Relaxed structures from a DFT study of Ni(CO) adsorbed on Al-terminated Ni2Al3(10-11)

They can include metastable forms and reference structures, such as a clean host or a free molecule. Learned potentials proposed many of the starting structures, and made any amorphous part.

A slab (Al60CNi31O), relaxed in rev-vdW-DF2 with the first 50 atoms held:
93
Lattice="11.7163 0 0 -5.5533 10.3166 0 0 0 25" pbc="T T F"
Al 5.361 1.13 6
Al 1.908 3.193 6
Al -1.546 5.256 6
Al 6.716 7.32 6
Al 3.262 9.383 6
Al 2.685 0.572 6.107
Al 8.154 1.882 6.054
Al -0.769 2.635 6.107
Al 4.7 3.946 6.054
Al 7.493 4.698 6.107
Al 1.246 6.009 6.054
Al 4.039 6.762 6.107
Al -2.208 8.072 6.054
Al 0.585 8.825 6.107
Al 6.055 10.136 6.054
Ni 9.837 0.777 7.418
Ni 6.383 2.841 7.418
Ni 2.929 4.904 7.418
Ni -0.524 6.967 7.418
Ni -3.978 9.031 7.418
Ni 7.162 0.221 7.528
Ni 3.708 2.284 7.528
Ni 0.254 4.348 7.528
Ni -3.2 6.411 7.528
Ni 5.063 8.474 7.528
Al 2.598 0.427 8.839
Al -0.856 2.49 8.839
Al 7.407 4.553 8.839
Al 3.953 6.617 8.839
Al 0.499 8.68 8.839
Al 5.391 1.179 8.892
Al 8.184 1.932 8.946
Al 1.937 3.243 8.892
Al 4.73 3.995 8.946
Al -1.517 5.306 8.892
Al 1.276 6.059 8.946
Al 6.746 7.369 8.892
Al -2.178 8.122 8.946
Al 3.292 9.433 8.892
Al 6.085 10.185 8.946
Ni 7.074 0.074 10.257
Ni 3.62 2.138 10.257
Ni 0.166 4.201 10.257
Ni -3.287 6.264 10.257
Ni 4.975 8.328 10.257
Ni 0.945 1.582 10.366
Ni 9.207 3.645 10.366
Ni 5.753 5.708 10.366
Ni 2.299 7.771 10.366
Ni -1.155 9.835 10.366
Al 4.663 3.857 11.636
Al -2.268 7.997 11.636
Al 2.602 0.435 11.696
Al 8.113 1.768 11.694
Al 7.412 4.561 11.696
Al 1.197 5.927 11.654
Al 3.969 6.642 11.715
Al 0.514 8.707 11.715
Al 5.974 10.046 11.694
Al 5.413 1.223 11.767
Al -0.832 2.531 11.752
Al 1.976 3.287 11.751
Al -1.496 5.361 11.751
Al 6.774 7.41 11.767
Al 3.313 9.469 11.797
Ni 9.889 0.864 13.223
Ni 0.86 1.426 13.16
Ni 9.11 3.497 13.159
Ni 5.639 5.505 13.181
Ni 2.199 7.604 13.213
Ni -1.279 9.638 13.181
Ni 6.465 2.912 13.284
Ni 2.987 4.984 13.257
Ni -0.481 7.055 13.257
Ni -3.954 9.136 13.284
Al 2.765 0.689 14.432
Al 1.835 3.216 14.442
Al 4.522 3.615 14.397
Al 7.558 4.824 14.432
Al -1.492 5.204 14.442
Al 1.114 5.788 14.445
Al -2.414 7.758 14.397
Al 5.431 1.065 14.46
Al 4.062 6.787 14.485
Al 6.626 7.35 14.46
Al 0.596 8.857 14.486
Al -0.791 2.599 14.632
Al 3.253 9.369 14.55
Al 6.019 10.021 14.649
Al 8.071 1.797 14.65
Ni 9.851 0.799 15.763
C 9.956 0.966 17.501
O 10.035 1.094 18.649

A slab (Al60CNi31O), relaxed in rev-vdW-DF2 with the first 50 atoms held:
93
Lattice="11.7163 0 0 -5.5533 10.3166 0 0 0 25" pbc="T T F"
Al 5.361 1.13 6
Al 1.908 3.193 6
Al -1.546 5.256 6
Al 6.716 7.32 6
Al 3.262 9.383 6
Al 2.685 0.572 6.107
Al 8.154 1.882 6.054
Al -0.769 2.635 6.107
Al 4.7 3.946 6.054
Al 7.493 4.698 6.107
Al 1.246 6.009 6.054
Al 4.039 6.762 6.107
Al -2.208 8.072 6.054
Al 0.585 8.825 6.107
Al 6.055 10.136 6.054
Ni 9.837 0.777 7.418
Ni 6.383 2.841 7.418
Ni 2.929 4.904 7.418
Ni -0.524 6.967 7.418
Ni -3.978 9.031 7.418
Ni 7.162 0.221 7.528
Ni 3.708 2.284 7.528
Ni 0.254 4.348 7.528
Ni -3.2 6.411 7.528
Ni 5.063 8.474 7.528
Al 2.598 0.427 8.839
Al -0.856 2.49 8.839
Al 7.407 4.553 8.839
Al 3.953 6.617 8.839
Al 0.499 8.68 8.839
Al 5.391 1.179 8.892
Al 8.184 1.932 8.946
Al 1.937 3.243 8.892
Al 4.73 3.995 8.946
Al -1.517 5.306 8.892
Al 1.276 6.059 8.946
Al 6.746 7.369 8.892
Al -2.178 8.122 8.946
Al 3.292 9.433 8.892
Al 6.085 10.185 8.946
Ni 7.074 0.074 10.257
Ni 3.62 2.138 10.257
Ni 0.166 4.201 10.257
Ni -3.287 6.264 10.257
Ni 4.975 8.328 10.257
Ni 0.945 1.582 10.366
Ni 9.207 3.645 10.366
Ni 5.753 5.708 10.366
Ni 2.299 7.771 10.366
Ni -1.155 9.835 10.366
Al 8.106 1.795 11.642
Al 4.642 3.877 11.633
Al -2.24 7.989 11.633
Al 6.001 10.052 11.642
Al 2.618 0.445 11.704
Al -0.844 2.51 11.717
Al 7.413 4.58 11.704
Al 1.186 5.908 11.67
Al 5.411 1.236 11.755
Al 1.96 3.271 11.761
Al -1.503 5.34 11.761
Al 3.992 6.673 11.763
Al 6.787 7.414 11.755
Al 0.53 8.741 11.763
Al 3.311 9.464 11.796
Ni 2.185 7.58 13.142
Ni 0.838 1.394 13.187
Ni 6.432 2.949 13.242
Ni 9.092 3.462 13.187
Ni 2.958 4.968 13.229
Ni 5.631 5.525 13.225
Ni -0.482 7.023 13.229
Ni -3.905 9.125 13.242
Ni -1.258 9.641 13.225
Ni 9.881 0.85 13.275
Al 2.745 0.674 14.446
Al 5.402 1.099 14.446
Al 7.994 1.643 14.428
Al 4.505 3.634 14.4
Al 7.555 4.8 14.446
Al 6.67 7.341 14.446
Al -2.389 7.753 14.4
Al 5.92 9.881 14.428
Al -0.755 2.659 14.484
Al 1.843 3.203 14.454
Al -1.507 5.205 14.454
Al 3.258 9.376 14.535
Al 1.13 5.814 14.577
Al 4.055 6.691 14.63
Al 0.515 8.805 14.63
Ni 2.193 7.594 15.683
C 1.937 7.164 17.352
O 1.767 6.878 18.462

A slab (Al60CNi31O), relaxed in rev-vdW-DF2 with the first 50 atoms held:
93
Lattice="11.7163 0 0 -5.5533 10.3166 0 0 0 25" pbc="T T F"
Al 5.361 1.13 6
Al 1.908 3.193 6
Al -1.546 5.256 6
Al 6.716 7.32 6
Al 3.262 9.383 6
Al 2.685 0.572 6.107
Al 8.154 1.882 6.054
Al -0.769 2.635 6.107
Al 4.7 3.946 6.054
Al 7.493 4.698 6.107
Al 1.246 6.009 6.054
Al 4.039 6.762 6.107
Al -2.208 8.072 6.054
Al 0.585 8.825 6.107
Al 6.055 10.136 6.054
Ni 9.837 0.777 7.418
Ni 6.383 2.841 7.418
Ni 2.929 4.904 7.418
Ni -0.524 6.967 7.418
Ni -3.978 9.031 7.418
Ni 7.162 0.221 7.528
Ni 3.708 2.284 7.528
Ni 0.254 4.348 7.528
Ni -3.2 6.411 7.528
Ni 5.063 8.474 7.528
Al 2.598 0.427 8.839
Al -0.856 2.49 8.839
Al 7.407 4.553 8.839
Al 3.953 6.617 8.839
Al 0.499 8.68 8.839
Al 5.391 1.179 8.892
Al 8.184 1.932 8.946
Al 1.937 3.243 8.892
Al 4.73 3.995 8.946
Al -1.517 5.306 8.892
Al 1.276 6.059 8.946
Al 6.746 7.369 8.892
Al -2.178 8.122 8.946
Al 3.292 9.433 8.892
Al 6.085 10.185 8.946
Ni 7.074 0.074 10.257
Ni 3.62 2.138 10.257
Ni 0.166 4.201 10.257
Ni -3.287 6.264 10.257
Ni 4.975 8.328 10.257
Ni 0.945 1.582 10.366
Ni 9.207 3.645 10.366
Ni 5.753 5.708 10.366
Ni 2.299 7.771 10.366
Ni -1.155 9.835 10.366
Al 8.108 1.795 11.636
Al 4.646 3.862 11.637
Al 1.199 5.921 11.638
Al -2.263 7.99 11.637
Al 2.611 0.449 11.706
Al -0.842 2.512 11.706
Al 7.414 4.563 11.697
Al 0.504 8.691 11.697
Al 5.997 10.039 11.667
Al 5.417 1.218 11.769
Al 1.961 3.283 11.767
Al -1.495 5.348 11.769
Al 3.988 6.676 11.768
Al 6.772 7.392 11.808
Al 3.299 9.467 11.808
Ni 9.899 0.874 13.241
Ni 0.842 1.41 13.195
Ni 9.09 3.464 13.19
Ni 5.644 5.511 13.165
Ni 2.177 7.582 13.166
Ni -3.923 9.13 13.243
Ni -1.257 9.646 13.191
Ni 6.442 2.914 13.267
Ni 2.977 4.984 13.272
Ni -0.488 7.054 13.268
Al 8.001 1.565 14.405
Al 4.554 3.68 14.419
Al 7.526 4.796 14.431
Al 1.082 5.754 14.419
Al -2.414 7.788 14.406
Al 0.657 8.901 14.431
Al 2.731 0.627 14.464
Al 5.354 1.106 14.469
Al -0.742 2.703 14.463
Al 1.898 3.177 14.469
Al -1.564 5.239 14.469
Al 6.633 7.334 14.545
Al 3.317 9.316 14.546
Al 5.958 9.975 14.52
Al 4.021 6.731 14.611
Ni 5.031 8.415 15.955
C 5.538 9.2 17.459
O 5.894 9.747 18.417

A slab (Al60CNi31O), relaxed in rev-vdW-DF2 with the first 50 atoms held:
93
Lattice="11.7163 0 0 -5.5533 10.3166 0 0 0 25" pbc="T T F"
Al 5.361 1.13 6
Al 1.908 3.193 6
Al -1.546 5.256 6
Al 6.716 7.32 6
Al 3.262 9.383 6
Al 2.685 0.572 6.107
Al 8.154 1.882 6.054
Al -0.769 2.635 6.107
Al 4.7 3.946 6.054
Al 7.493 4.698 6.107
Al 1.246 6.009 6.054
Al 4.039 6.762 6.107
Al -2.208 8.072 6.054
Al 0.585 8.825 6.107
Al 6.055 10.136 6.054
Ni 9.837 0.777 7.418
Ni 6.383 2.841 7.418
Ni 2.929 4.904 7.418
Ni -0.524 6.967 7.418
Ni -3.978 9.031 7.418
Ni 7.162 0.221 7.528
Ni 3.708 2.284 7.528
Ni 0.254 4.348 7.528
Ni -3.2 6.411 7.528
Ni 5.063 8.474 7.528
Al 2.598 0.427 8.839
Al -0.856 2.49 8.839
Al 7.407 4.553 8.839
Al 3.953 6.617 8.839
Al 0.499 8.68 8.839
Al 5.391 1.179 8.892
Al 8.184 1.932 8.946
Al 1.937 3.243 8.892
Al 4.73 3.995 8.946
Al -1.517 5.306 8.892
Al 1.276 6.059 8.946
Al 6.746 7.369 8.892
Al -2.178 8.122 8.946
Al 3.292 9.433 8.892
Al 6.085 10.185 8.946
Ni 7.074 0.074 10.257
Ni 3.62 2.138 10.257
Ni 0.166 4.201 10.257
Ni -3.287 6.264 10.257
Ni 4.975 8.328 10.257
Ni 0.945 1.582 10.366
Ni 9.207 3.645 10.366
Ni 5.753 5.708 10.366
Ni 2.299 7.771 10.366
Ni -1.155 9.835 10.366
Al 8.105 1.794 11.637
Al 4.646 3.864 11.632
Al -2.253 7.985 11.642
Al 6 10.053 11.638
Al 2.605 0.437 11.698
Al 7.412 4.565 11.696
Al 1.19 5.91 11.67
Al 3.966 6.64 11.702
Al 0.51 8.702 11.71
Al 5.412 1.22 11.77
Al -0.819 2.55 11.77
Al 1.964 3.265 11.809
Al -1.507 5.343 11.8
Al 6.773 7.41 11.769
Al 3.315 9.473 11.767
Ni 0.833 1.386 13.168
Ni 9.084 3.456 13.162
Ni 2.992 5.007 13.23
Ni 5.649 5.52 13.187
Ni 2.198 7.601 13.194
Ni -1.274 9.658 13.195
Ni 9.884 0.858 13.271
Ni 6.418 2.926 13.263
Ni -0.46 7.056 13.254
Ni -3.917 9.105 13.271
Al 2.715 0.684 14.434
Al 7.99 1.632 14.421
Al 4.488 3.655 14.398
Al 7.555 4.768 14.43
Al -2.354 7.764 14.415
Al 5.907 9.869 14.419
Al 5.348 1.111 14.47
Al 1.808 3.224 14.544
Al -1.504 5.191 14.532
Al 1.17 5.85 14.532
Al 4.091 6.822 14.458
Al 6.715 7.293 14.469
Al 0.61 8.886 14.47
Al 3.249 9.37 14.468
Al -0.795 2.601 14.618
Ni 0.177 4.316 15.954
C 0.243 5.327 17.406
O 0.27 6.043 18.317

A slab (Al60CNi31O), relaxed in rev-vdW-DF2 with the first 50 atoms held:
93
Lattice="11.7163 0 0 -5.5533 10.3166 0 0 0 25" pbc="T T F"
Al 5.361 1.13 6
Al 1.908 3.193 6
Al -1.546 5.256 6
Al 6.716 7.32 6
Al 3.262 9.383 6
Al 2.685 0.572 6.107
Al 8.154 1.882 6.054
Al -0.769 2.635 6.107
Al 4.7 3.946 6.054
Al 7.493 4.698 6.107
Al 1.246 6.009 6.054
Al 4.039 6.762 6.107
Al -2.208 8.072 6.054
Al 0.585 8.825 6.107
Al 6.055 10.136 6.054
Ni 9.837 0.777 7.418
Ni 6.383 2.841 7.418
Ni 2.929 4.904 7.418
Ni -0.524 6.967 7.418
Ni -3.978 9.031 7.418
Ni 7.162 0.221 7.528
Ni 3.708 2.284 7.528
Ni 0.254 4.348 7.528
Ni -3.2 6.411 7.528
Ni 5.063 8.474 7.528
Al 2.598 0.427 8.839
Al -0.856 2.49 8.839
Al 7.407 4.553 8.839
Al 3.953 6.617 8.839
Al 0.499 8.68 8.839
Al 5.391 1.179 8.892
Al 8.184 1.932 8.946
Al 1.937 3.243 8.892
Al 4.73 3.995 8.946
Al -1.517 5.306 8.892
Al 1.276 6.059 8.946
Al 6.746 7.369 8.892
Al -2.178 8.122 8.946
Al 3.292 9.433 8.892
Al 6.085 10.185 8.946
Ni 7.074 0.074 10.257
Ni 3.62 2.138 10.257
Ni 0.166 4.201 10.257
Ni -3.287 6.264 10.257
Ni 4.975 8.328 10.257
Ni 0.945 1.582 10.366
Ni 9.207 3.645 10.366
Ni 5.753 5.708 10.366
Ni 2.299 7.771 10.366
Ni -1.155 9.835 10.366
Al 8.106 1.794 11.637
Al 4.646 3.864 11.633
Al -2.253 7.985 11.642
Al 6 10.053 11.638
Al 2.605 0.437 11.698
Al 7.412 4.565 11.696
Al 1.19 5.91 11.67
Al 3.966 6.64 11.702
Al 0.511 8.702 11.71
Al 5.412 1.22 11.77
Al -0.819 2.55 11.769
Al 1.964 3.265 11.809
Al -1.508 5.343 11.801
Al 6.773 7.409 11.769
Al 3.315 9.473 11.767
Ni 0.833 1.385 13.168
Ni 9.084 3.456 13.163
Ni 2.992 5.006 13.231
Ni 5.649 5.52 13.187
Ni 2.198 7.601 13.195
Ni -1.274 9.658 13.195
Ni 9.884 0.857 13.271
Ni 6.419 2.926 13.264
Ni -0.46 7.056 13.254
Ni -3.917 9.104 13.271
Al 2.716 0.682 14.434
Al 7.99 1.632 14.421
Al 4.489 3.655 14.398
Al 7.556 4.769 14.429
Al -2.354 7.763 14.414
Al 5.907 9.869 14.419
Al 5.348 1.111 14.47
Al 1.81 3.223 14.544
Al -1.503 5.19 14.534
Al 1.169 5.849 14.531
Al 4.09 6.822 14.458
Al 6.715 7.293 14.469
Al 0.61 8.887 14.47
Al 3.249 9.369 14.468
Al -0.794 2.601 14.617
Ni 0.182 4.312 15.954
C 0.277 5.311 17.413
O 0.325 6.019 18.33
